tantalum tungsten vanadium oxide Ta2WVO8 in P2/m by LDA => volume 10.8 Å³ per atom
WMo3S4Se4 in Cm by PBE+D3(BJ) => lattice constant a 25.51 Å, lattice constant b 3.216 Å, lattice constant c 5.560 Å, β of the conventional cell 101.8 °
rhombohedral BN by rev-vdW-DF2 => lattice constant a 2.511 Å, lattice constant c 9.713 Å, density 2.332 g/cm³, mean distance to the nearest neighbour 1.450 Å, mean spacing of the layers 3.238 Å [experiment: a = 2.504, c = 10 Å (r-BN, 298 K, X-ray structural analysis), density = 2.25 g/cm³ (rhombohedral)]
Ge5Si in Cm, B substituting for Ge (next to 2 Ge and 2 Si), under +1% of biaxial strain in the (001) plane, 1 in 25 by LAK (remark: doubtful: it includes the strain energy of another functional's geometry) => substitution energy 1.08 eV